Simulation summary

| Crystal | Symmetry | Method | Result |
|---|---|---|---|
| KCa2BiCl8 | P2/m | r2SCAN+rVV10 shifted to the HSE06 gap | index of refraction at 589 nm for light polarized 23° from the c-axis 1.83; refractive index at 589 nm in a direction 23° from the a axis 1.85; refractive index nb at 589 nm 1.85 |
| Ca₃Ru | Cmcm | r2SCAN+rVV10 | N(EF) 0.56 per eV per atom |